Q: What does LAK on r2SCAN geometries give for rhombohedral (R3m) InGaZnO4 in which 4% of the In is replaced by Ta ([Ta] = 4.9×10²⁰ cm⁻³) (Ga and Zn on separate crystal planes, periodically arranged neutral dopants, cell fixed to the undoped r2SCAN one, spin-orbit interaction omitted) (remark: not checked against measurements)?
A: The center of gravity of the tantalum d level in the conduction band referenced to the valence band maximum is 3.64 eV, the bottom of the Ta d level in the conduction band, measured from the valence band maximum is 3.44 eV, the top of the Ta d states in the conduction band, measured from the valence band maximum is 3.78 eV, the fractional occupation of the Ta d level in the conduction band is 0.0 % and the proportion of the tantalum d level in the conduction band residing on tantalum is 57 %.